With an optimally tuned hybrid (PBE-based), we obtain for r-boron nitride a computed direct–fundamental bandgap difference (optimally tuned hybrid functional) of 0.60 eV, a SR exact-exchange weight from optimal tuning of 31.0 % and a spread of the Wannier function used for tuning of 1.37 Å².
Calculations on GaSI7 in Pc with HSEsol yield an electronic dielectric constant of 4.99, a lowest zone-centre optical mode frequency of 18 cm⁻¹ and a maximum phonon frequency ω_max at Γ (with NAC) of 313 cm⁻¹.
With r²SCAN, we obtain for the (101) surface of Zn2Al3SiAsTe7 in Pm a γ_surf of 0.41 J/m2.
With r²SCAN, we obtain for a (1 1 0)-oriented surface of orthorhombic Ga1 Sc2 Si1 in Amm2, orthorhombic a γ_surf of 1.34 J/m2.
Calculations on rhombohedral Pt5 Te6 in R-3m, rhombohedral with r2SCAN+D4 yield an enthalpy of formation of -0.40 eV per atom.
Calculations on tetragonal O6 Ta2 Ti1 in P4_2/mnm, tetragonal with HSE06 yield a computed band gap E_g of 0.73 eV.
Calculations on rhombohedral Al5 Be1 C2 N3 in R3m, rhombohedral with DD-r2SCANH yield a difference between the lowest direct and fundamental band gaps (E_dir − E_g) in DD-r2SCANH of 0.71 eV.
Calculations on Pd6SiSe2 in P-62m with PBEsol yield a B_0 of 155 GPa.
With r²SCAN, we obtain for Zr4B6Se in P-6m2 a volume per atom of 11.8 Å³/atom.
Calculations on monoclinic N5 Zr6 in C2/m, monoclinic with r²SCAN yield a volume per atom of 13.2 Å³/atom.
Calculations on triclinic Co6 Ni7 O18 Sr1 in P-1, triclinic with r2SCAN+U yield a maximum atomic magnetic moment μ_max of 1.68 Bohr magnetons, a saturation magnetisation μ_0M_s of 0.00 T and a ferromagnetic stabilization energy relative to the lowest competing magnetic order of -33 meV per magnetic atom.
Calculations on monoclinic Cu2 Ni1 O8 V2 in P2_1/c, monoclinic with r²SCAN yield a B_0 of 120 GPa.
With r²SCAN, we obtain for the (110) surface of CuSi2BAs4 in I-4 (remark: may be polar) a γ_surf of 0.81 J/m2.
Calculations on monoclinic cadmium metasilicate with r²SCAN yield a B_0 of 118 GPa.
Calculations on hexagonal Ca1 N2 W1 in P6_3/mmc, hexagonal (temperature: 300, mass of: W, mass: 96.0) with Boltzmann equation in r2SCAN, with W's mass set to 96 yield an off-diagonal share of the phonon thermal conductivity at 300 K from r2SCAN Boltzmann transport with one atomic species assigned a different mass of 0.16 %, a four-phonon contribution to the total scattering rate of heat-carrying phonons at 300 K with one element's mass modified (BTE, r2SCAN) of 3.5 %, a phonon MFP at 50% κ_L accumulation at 300 K from the r2SCAN BTE with the atomic mass of one element modified of 113.7 nm, a BTE-calculated LTC along the a axis at 300 K using r2SCAN with one element assigned a different mass of 82.41 W/m-K, a b-direction κ_ph at 300 K from the Peierls–Boltzmann equation at the r²SCAN level, with one element assigned a different atomic mass of 82.41 W/m-K and a κ_L along c at 300 K (r2SCAN BTE, mass of one atomic species changed) of 36.49 W/m-K.
Calculations on monoclinic As1 Be2 P3 Si2 in C2, monoclinic with r2SCANh yield a computed minimum direct band gap of 1.87 eV, a bandgap calculated with spin–orbit coupling (SOC) of 1.71 eV, a ρ of 2.93 g/cm3 and a signed distance to the hull of all other phases (positive above) of 4 meV per atom.